| crystal | symmetry | case | method | remark | result |
|---|---|---|---|---|---|
| HfSiO4 | I41/amd | interstitial Cu | r²SCAN | this charge state isn't settled | Bader charge on Cu for defect charge state q = -3 0.00 e; Bader charge on Cu for defect charge state q = -4 0.03 e; Bader charge on Cu for defect charge state q = -5 0.02 e |
| distorted-rutile niobium(IV) oxide | #88 | Cu interstitial defect | r²SCAN | this charge state isn't settled | Bader charge on Cu for defect charge state q = +3 0.81 e; Bader charge on Cu for defect charge state q = +1 0.81 e; Bader charge on Cu for defect charge state q = -1 0.77 e |